According to r2SCAN+U, Al3Cu2Gd3O12 (space group Ia-3d) has a bulk modulus B of 171 GPa.
At the r2SCAN with independent particles and r2SCANh's gap, at long wavelengths level, Ca8Ge15O40Pt (space group P2) (gap: own, wavelength: 589, thickness: 500) shows a long-wavelength refractive index (IPA) of 1.89 and a zero-frequency birefringence at the independent-particle level of 0.078.
According to r²SCAN, AsGeMo3TcW24 (space group P4mm) has an atomic volume of 15.8 Å³/atom.
According to the study of doping limits (r2SCAN+rVV10, against HSE06's band edges), ordered WSe1.5S0.5 (space group R3m) has a p-type pinning level E_pin − E_VBM of -1.52 eV and an EC − EF at the n-type doping limit of -0.97 eV.